First-principles data

* cubic Al2Ta3C (space group P4_132), Rh-for-Al substitution, 1 in 8: hybrid DFT (HSE06) calculated electronic gap between occupied and empty levels 0.000 eV
* Y3NiSn5 (space group P31m), neutral Sn vacancy (9-fold site), 27-atom cell, from the pure elements: DFT (r2SCAN) ΔEf 0.50 eV
* cubic ZnNi4U (space group F-43m), Cu-for-Zn substitution, 1 in 4: MS-PBEl (remark: doubtful: it includes the strain energy of another functional's geometry) substitution energy E_sub 0.18 eV
* tetragonal BiRuSc2 (110) surface (space group P4/mmm), 9.2 Å film: DFT-PBEsol WF 4.05 eV
* orthorhombic AgBaSi (100) surface (space group Immm), 4.5 Å film: r²SCAN+SOC WF 2.99 eV
* orthorhombic InSc3Mg (010) surface (space group Cmcm), 10.3 Å film: LDA (VWN) electronic DOS in a window of about ±0.2 eV centered on the Fermi energy 1.674 states/eV per atom
* orthorhombic BSe (space group Fmm2), two-dimensional crystal, 3 layers: DFT (LDA) hole effective mass (harmonic mean over directions) 6.770 m0
* Mg3Ga (space group P-6m2): HISS calculated energy gap 0.00 eV
* hexagonal Hf2Ge (space group P-62m): optPBE-vdW electronic DOS in a window of about ±0.4 eV centered on the Fermi energy 0.552 states/eV per atom
* VAgAl2 (space group P4/mmm), (110) surface, 7.8 Å film: DFT (r2SCAN) mean NN distance 2.676 Å, slab thickness d between the centres of the outermost atoms 6.053 Å, minimum interatomic distance 2.572 Å
* Ag2Cr3TaS8 (space group P2/m), neutral Cr vacancy (site 1 of 2), 28-atom cell: DFT-PBEsol (remark: not the ground state) total magnetic moment per cell 12 Bohr magnetons, maximum atom-resolved spin moment 2.507 Bohr magnetons
* hexagonal NiIr3 (space group P-6m2), neutral Ni-on-Ir antisite (next to 9 Ir and 3 Ni), 36-atom cell, Ir-rich: DFT (r2SCAN) ΔEf -0.29 eV
* monoclinic Al2O3 (space group P2_1/c): rVV10 (remark: doubtful: it includes the strain energy of another functional's geometry) ΔHf -3.16 eV per atom [experiment: Al2O3 (corundum, R-3c): formation enthalpy -1670 kJ/mol (293 K)]
* orthorhombic FeLaSi2 (100) surface (space group Cmcm), 8.2 Å film: hybrid DFT (HSE06) calculated energy gap 0.00 eV
* Sn5SSe4 (space group C2/m), (100) surface, 6.0 Å film: hybrid DFT (HSE06) calculated direct band gap 1.231 eV
* tetragonal RhRu4Sc5 (101) surface (space group P4/mmm), 9.3 Å film: optB88-vdW WF 3.86 eV
* triclinic AlIn5As2Sb4 (space group P1), neutral In-site vacancy (site 1 of 5), 36-atom cell: hybrid DFT (HSE06) calculated widest band gap in the vicinity of the Fermi level 0.433 eV, calculated electronic gap between occupied and empty levels 0.000 eV
* monoclinic Ge3C4 (space group Cm), P-for-Ge substitution (site 4 of 6), 1 in 18: hybrid DFT (HSE06) electronic DOS in a window of about ±0.4 eV centered on the Fermi energy 0.122 states/eV per atom
* tetragonal PtIr (100) surface (space group P4/nmm), 6.8 Å film: hybrid DFT (HSE06) calculated energy gap 0.00 eV
* BaAg2Zn2 (space group Fmmm): HISS mean atomic volume 24.0 Å^3/atom
* trigonal Al2Co2Si (space group P-3m1), Pb-for-Al substitution, 1 in 12: hybrid DFT (HSE06) substitution energy E_sub 1.99 eV
* monoclinic Sc5RbTe8 (space group C2/m), neutral Te-site vacancy (site 1 of 4), 28-atom cell: DFT (r2SCAN) (remark: doubtful: the moment doesn't fit the electron count, so bands are partly filled on this k-mesh) calculated widest band gap in the vicinity of the Fermi level 0.618 eV, calculated electronic gap between occupied and empty levels 0.000 eV
* trigonal Zn4Cd2S3Te3 (space group P3m1), neutral Te-site vacancy (site 3 of 3), 48-atom cell, from the pure elements: DFT (LDA) (remark: doubtful: it includes the strain energy of another functional's geometry) ΔEf 3.74 eV
* hcp Ni, substitutional Ir atom, 1 in 36: mBEEF electronic DOS in a window of about ±0.4 eV centered on the Fermi energy 1.014 states/eV per atom, degree of spin polarisation around EF -67.03 %, maximum atom-resolved spin moment 0.824 Bohr magnetons